Ag3CdBi8S15 (P1), middle impurity pair; r2SCAN+SOC (remark: doubtful: it includes the strain energy of another functional's geometry); defect–defect interaction energy (negative if attractive) 0.705 eV
VIr3 (P63/mmc); r2SCAN+SOC; formation energy per atom -0.55 eV atom⁻¹
AuAgF6 (P312), Cd substituting for Ag, 1 in 6; MACE-MPA-0 (machine-learned potential); energy of substitution -2.81 eV
TiW3 (R-3m); WC; density of electronic states g(E) within roughly 0.2 eV on either side of the Fermi level 0.886 states/eV per atom; mean Fermi velocity ⟨vF⟩ 4.715 10⁵ m/s
GeTiTe3, P-for-Te substitution in a sheet, 1 of 24 replaced; hybrid DFT (HSE06) (remark: doubtful: the cells may be in different spin or electronic states, so their differences needn't come from the stated change); work function 4.47 eV
Ba3MnSb2O6 (P-3m1); DFT (PBEsol); formation energy per atom -1.97 eV atom⁻¹
NpH2 (Fm-3m), (111) surface, 14.8 Å film; PBEsol+SOC (remark: not the ground state; doubtful: differences from other cells or methods may come from unequal k-meshes, smearings or other settings); density of electronic states g(E) within roughly 0.2 eV on either side of the Fermi level 1.439 states/eV per atom; highest spin moment of any atom 3.502 μB; highest atom-resolved orbital moment mL in absolute value 2.896 μB
ZrPd6Si4 (P-6m2); DFT (r2SCAN); density of electronic states g(E) within roughly 0.4 eV on either side of the Fermi level 0.377 states/eV per atom
Co2Ag5Al (P4mm); DFT (r2SCAN); formation energy per atom 0.13 eV atom⁻¹
(11-20)-oriented NiAs-type BaO surface, slab thickness = 3.7 Å; DFT (PBEsol); theoretical band gap Eg 1.25 eV; vs experimental value: bulk BaO (Fm-3m): band gap 4.2 eV (single crystal)
Ta2Co (I4/mcm), Zr-for-Ta substitution, 1 of 16 replaced; DFT (PBEsol); energy of substitution 0.24 eV
Pb5SnS4Se2 (P-3m1), (10-10) surface, 10.9 Å film; hybrid DFT (HSE06); theoretical band gap Eg 1.21 eV
Nb2W4Mo3 (P-3m1); SG4; density of electronic states g(E) within roughly 0.2 eV on either side of the Fermi level 0.482 states/eV per atom
Y4GeBiSe2 (P2/m), P substituting for Bi, 1 in 4; r2SCAN+SOC; density of electronic states g(E) within roughly 0.4 eV on either side of the Fermi level 0.258 states/eV per atom
HfTiCoIn (P4mm), (110) surface, 4.2 Å film; PET-OMat-S (machine-learned potential); surface energy 1.21 J m-2
RbLiO (Pnma), As-for-O substitution, 1 of 8 replaced; hybrid DFT (HSE06); theoretical largest spacing between adjacent energy levels near the Fermi level 1.156 eV; theoretical highest occupied to lowest unoccupied eigenvalue gap 1.085 eV; net magnetic moment of the simulation cell (spin only) 1 μB; highest spin moment of any atom 0.454 μB